formula & symmetry & functional & formation energy from the elements [eV atom⁻¹] & experimental value \\
\hline
Mg$_{10}$Si$_{3}$O$_{14}$(OH)$_{4}$ & Pnn2, No. 34 & MS2 & -2.55 & Mg10Si3O14(OH)4 (superhydrous B, Pnnm): formation enthalpy -9328 kJ/mol, or -2.762 eV/atom (298 K, drop-solution calorimetry) \\